Crystal  Case  Theory  Remark  Adsorption energy for molecular (undissociated) adsorption, negative if favourable [eV]
a-SiO₂ slab with 4.1 surface OH per nm²  Mo(CO)6 adsorbed on a full inhibitor layer of acetic acid (bound by AcOH + OH* → C2H3O2* + H2O; 3.4 per nm²), less one molecule per cell,, lateral cell area: 1.45 nm²  rev-vdW-DF2//r2SCAN+rVV10  not checked against measurements; one patch of a glass that a learned potential made; the slab has a lower form  -0.51